Ba2CuO3 (space group Immm), (100) surface, 3.8 Å film by HSE06 (remark: doubtful) -> work function φ 1.53 eV
IrRh4, (110)-oriented slab, about 8 Å thick ({210} on the underlying cubic axes) by PBEsol+SOC -> work function φ 4.71 eV
SrCu(11-20) (space group R-3m), 4.3 Å film by BEEF-vdW -> work function φ 2.91 eV
MgScGa (space group P-62m), (10-10) surface, 18.1 Å film by LDA -> work function φ 3.59 eV
LaPd5Ag2 (space group I4/mmm), (100) surface, 8.3 Å film by PBEsol -> work function φ 4.21 eV
Zr4N5(100) (space group I4/m), 7.2 Å film by PBEsol -> work function φ 2.27 eV
AuGeP2(110) (space group I-42d), 9.8 Å film by r2SCAN+SOC -> work function φ 5.18 eV
CaMgZn2Al (space group I-4m2), (100) surface, 12.6 Å film by MVS -> work function φ 3.64 eV
ScRh3 (space group Pm-3m), (311) surface, 5.8 Å film by r²SCAN -> work function φ 4.00 eV
Pt7Au2(0001) (space group P-31m), 13.7 Å film by TM -> work function φ 5.77 eV
Hf4AuC2P(11-20) (space group P-6m2), 5.0 Å film by r²SCAN -> work function φ 3.74 eV
Ru2CoCuAl4(110) (space group P4mm), 8.4 Å film by PBEsol -> work function φ 4.82 eV